First-principles data

α-quartz SiO2, Mg substituting for Si complexed with a Li interstitial defect, charge +1, spin 1, about C2 symmetry, nucleus: O with 2 Si at 1.60 to 1.63 Å, 2.5 Å from the atom with the most spin, mean of 2 alike / r2SCAN on HSE06 geometries (remark: the ground state is unsure; in a test radical the isotropic part was over 25% off the all-electron value) / isotropic part of the ¹⁷O hyperfine tensor -6.73 MHz / anisotropic ¹⁷O hyperfine coupling constant b (A∥ = a + 2b) -7.61 MHz